First-principles data

When an interstitial N atom in monoclinic HfO2 (spin state with total moment 1 μB for defect charge 0 and 0 μB for defect charge -1) is calculated with r²SCAN (remark: the host also self-traps holes; from an extrapolated curve; such barriers missed their lab check, and real ones can be far lower), the classical hole capture barrier at charge -1 from the configuration coordinate diagram is 0.08 eV. When C on O's site in α-quartz SiO2 [P3221] (net spin 0 μB at charge +2 and 1 μB at charge +1) is calculated with HISS (remark: one charge is never the lowest (negative U); such barriers missed their lab check, and real ones can be far lower), the classical hole capture barrier at charge +1 from the configuration coordinate diagram is 0.24 eV and the hole capture barrier from Marcus theory (initial charge state +1) is 0.22 eV. When a defect pair of P replacing Si and an interstitial H atom in beta-Si3N4 (spin state with total moment 0 μB for defect charge 0 and 1 μB for defect charge -1) is calculated with r²SCAN (remark: it has rearranged away from the named sites; one charge is never the lowest (negative U); from an extrapolated curve; such barriers missed their lab check, and real ones can be far lower), the classical electron-capture energy barrier from the crossing of the configuration-coordinate curves, initial charge 0 is 0.05 eV, the Marcus barrier height for electron trapping at the defect with charge 0 is 0.05 eV and the hole capture barrier from Marcus theory (initial charge state -1) is 0.52 eV. When an interstitial Rh atom in GaN (spin state with total moment 2 μB for defect charge +1 and 1 μB for defect charge 0) is calculated with HISS (remark: one vibration describes it poorly; from an extrapolated curve; such barriers missed their lab check, and real ones can be far lower), the classical hole capture barrier at charge 0 from the configuration coordinate diagram is 2.13 eV. We ran HISS on Ni replacing Si in 4H-SiC (at the h site of Si, total magnetic moment 1 μ_B for q = +1 and 2 μ_B for q = 0) (remark: from an extrapolated curve; such barriers missed their lab check, and real ones can be far lower) and found that its classical hole capture barrier at charge 0 from the configuration coordinate diagram is 0.03 eV.